Crystal; Theory; Remark; log10 of the first-order rate coefficient at the high-pressure limit, in s⁻¹, at 200 °C; log10 of the first-order rate coefficient at the high-pressure limit, in s⁻¹, at 300 °C; log10 of the first-order rate coefficient at the high-pressure limit, in s⁻¹, at 400 °C
gas-phase reaction SiH3(OCH2CF3) → SiH2 + CF3CH2OH; transition-state theory on ωB97M(2)//PBE0-D3(BJ); not checked against measurements; -22.8; -16.4; -11.9